Compound & Symmetry & System & Method & Remark & Result \\
\hline
ordered Ge1.5Si1.5N4 & P-6, #174 & C_N (next to 3 Si), 12.5% C-doped & HSE06 & doubtful & computed widest band gap in the vicinity of the Fermi level 1.229 eV; cell spin magnetic moment 0.200 Bohr magnetons; maximum atom-resolved spin moment 0.091 Bohr magnetons \\
(11-20) AsGaILi surface & R3m, #160 & film 8.3 angstroms in thickness & r²SCAN & - & computed minimum vertical band gap 1.654 eV \\